According to r2SCAN, NaAl(SeO4)2 (C2/m, #12) has a shortest Se–O bond length of 1.60 Å, a shortest Al–O bond length of 1.85 Å and a shortest Na–O bond length of 2.43 Å. At the r²SCAN+rVV10 level, C32H26O2 (P-1) shows a shortest C–H bond length of 1.08 Å, a first-neighbor distance r(C–C) of 1.35 Å and a shortest C–O bond length of 1.35 Å. According to r2SCAN, KTaTeO6 (P-31c) has a shortest Te–O bond length of 1.93 Å, a shortest Ta–O bond length of 2.00 Å and a shortest K–O bond length of 2.78 Å. According to r2SCAN, CaCo6As4 (P-6m2, #187) has a shortest Co–As bond length of 2.32 Å and a shortest Ca–As bond length of 2.85 Å. According to r2SCAN, SrCo3B2 (P6/mmm) has a shortest Co–B bond length of 2.06 Å and a first-neighbor distance r(Sr–Sr) of 2.76 Å. At the r²SCAN+rVV10 level, ZnGa3Sb4 (I-42m, #121) shows a shortest Zn–Sb bond length of 2.61 Å and a shortest Ga–Sb bond length of 2.64 Å. According to r2SCAN, MgTaNi4 (F-43m, #216) has a first-neighbor distance r(Ni–Ni) of 2.36 Å, a shortest Mg–Ni bond length of 2.77 Å and a shortest Ta–Ni bond length of 2.77 Å. At the r²SCAN+U level, Fe2CrO5 (C2/c, #15) shows a shortest Cr–O bond length of 1.86 Å and a shortest Fe–O bond length of 1.91 Å. At the r²SCAN+rVV10 level, CuPuH2Cl8 (P-1, #2) shows a shortest H–Cl bond length of 1.30 Å, a shortest Cu–Cl bond length of 2.30 Å and a shortest Pu–Cl bond length of 2.55 Å. According to r2SCAN, ZrPd2Bi (P4/mmm, #123) has a first-neighbor distance r(Pd–Pd) of 2.71 Å, a shortest Zr–Pd bond length of 2.87 Å and a shortest Pd–Bi bond length of 3.07 Å. According to r²SCAN+U, TlMg4Mn6O15 (R32, #155) has a shortest Mn–O bond length of 1.91 Å, a shortest Mg–O bond length of 2.08 Å and a shortest Tl–O bond length of 3.14 Å. At the r2SCAN level, YMgZnAl (F-43m, #216) shows a shortest Mg–Zn bond length of 2.98 Å, a shortest Y–Al bond length of 2.98 Å and a shortest Y–Zn bond length of 2.98 Å. At the r²SCAN+U level, NiAlTeO6 (P42nm, #102) shows a shortest Al–O bond length of 1.87 Å, a shortest Te–O bond length of 1.89 Å and a shortest Ni–O bond length of 1.91 Å. At the r2SCAN level, Nb6Zn7 (R-3m, #166) shows a first-neighbor distance r(Nb–Nb) of 2.43 Å, a first-neighbor distance r(Zn–Zn) of 2.49 Å and a shortest Nb–Zn bond length of 2.83 Å. According to r2SCAN, In8Sn2Bi (C2/m, #12) has a shortest In–Sn bond length of 3.04 Å, a first-neighbor distance r(In–In) of 3.07 Å and a shortest In–Bi bond length of 3.33 Å. According to r2SCAN, BaCuF6 (P-1, #2) has a shortest Cu–F bond length of 1.78 Å and a shortest Ba–F bond length of 2.73 Å. According to r²SCAN+rVV10, PbCdCl4 (C2/m, #12) has a shortest Cd–Cl bond length of 2.64 Å and a shortest Pb–Cl bond length of 2.89 Å. At the r2SCAN level, La3Ag9Zn2 (Immm, #71) shows a shortest Ag–Zn bond length of 2.68 Å, a first-neighbor distance r(Ag–Ag) of 2.71 Å and a shortest La–Ag bond length of 3.19 Å. According to r2SCAN, LaAgAl2Si (Imm2, #44) has a shortest Al–Si bond length of 2.46 Å, a shortest Ag–Al bond length of 2.59 Å and a shortest La–Si bond length of 3.25 Å. According to r2SCAN, Y3Pd3Al8 (Immm, #71) has a shortest Pd–Al bond length of 2.52 Å, a shortest Y–Pd bond length of 3.10 Å and a shortest Y–Al bond length of 3.11 Å. According to r2SCAN, Nb6Rh5Ir (Immm) has a shortest Nb–Rh bond length of 2.78 Å and a shortest Nb–Ir bond length of 2.79 Å. According to r2SCAN, PuMg2As2 (P-3m1, #164) has a shortest Mg–As bond length of 2.63 Å and a shortest Pu–As bond length of 3.08 Å. According to r2SCAN, Ca9Sn3O2 (P-3m1, #164) has a shortest Ca–O bond length of 2.39 Å and a shortest Ca–Sn bond length of 3.44 Å. According to r²SCAN+rVV10, FrHPo (Amm2) has a first-neighbor distance r(H–H) of 0.75 Å, a first-neighbor distance r(Po–Po) of 3.23 Å and a shortest Fr–H bond length of 3.28 Å.